## RuW3 (Pm-3n), niobium atom occupying a tungsten lattice site (NbW), 1 of 24 replaced
MS0 results
remark: doubtful: it includes the strain energy of another functional's geometry
substitution energy: -0.49 eV

## Na2KBO3 (Pmmn), silver atom occupying a sodium lattice site (AgNa), 1 of 8 replaced
vdW-DF3-opt1 results
remark: doubtful: it includes the strain energy of another functional's geometry
substitution energy: 2.95 eV

## Zn2Ag5Mg5 (C2/m), gallium atom occupying a zinc lattice site (GaZn), 1 of 6 replaced
DFT (PBEsol) results
substitution energy: -0.22 eV

## Sn2TaS4Se2, tellurium atom occupying a sulfur lattice site (TeS) (next to 3 Sn) in a sheet, 1 of 12 replaced
DFT (PBEsol) results
substitution energy: 0.68 eV